Simulation summary

Crystal; Space group; Case; Theory; Surface energy per unit area [J/m2]
Au2Cu; P-3m1, No. 164; (0001) facet, 20.1-Å-thick slab; EAM (force field); 1.19